With HSE06@PBE, we obtain for lithium selenate (Li2SeO4) [Cmcm] (same cell size and shape as Li2SO4) a computed bandgap energy of 5.79 eV.